Simulation summary

single-layer AgGaP2Se6 with the CuInP2S6 structure (initialized with a polar distortion and relaxed) was studied in HSE06 on r2SCAN+rVV10 geometries (remark: not checked against measurements; it has no polar well), where its V(top vacuum) − V(bottom vacuum) equals 0.000 V.

monolayer SnSe2 on a polar monolayer of CuBiP2Se6 (√3×√3 on 1×1 cells, rotated by 30°, the polar layer strained to fit, the polar layer's dipole towards SnSe2, which lies on its side with the Cu) was studied in rev-vdW-DF2 (remark: not checked against measurements), where its V(top vacuum) − V(bottom vacuum) equals 0.077 V.